First-principles data

At the DFT (PBE) level, monoclinic LiBeB [P21/m] shows a net magnetization of 0.00 μ_B/atom.
According to r2SCAN+U, tetragonal TlVF4 [P4/mbm] (remark: the magnetic order is undecided) has a net magnetization of 0.33 μ_B/atom.
At the r2SCAN+rVV10 level, RbMoO2F3 [Imma] shows a net magnetization of 0.00 μ_B/atom.
At the r2SCAN+U level, murdochite-type Ni6MnO8 shows a net magnetization of 0.20 μ_B/atom.